{"compound": "oxidative addition reaction RhH(CO)3 + N2H4 → RhH(NH2)2(CO)3 in the gas phase", "method": "ωB97X-D3(BJ)", "Hirshfeld charge on the Rh in the first reactant [e]": 0.07, "N-N distance (reacting bond in the second reactant) [Å]": 1.42, "N-N Mayer bond order (reacting bond in the second reactant)": 1.08, "Hirshfeld charge on the N at the reaction site in the second reactant [e]": -0.23}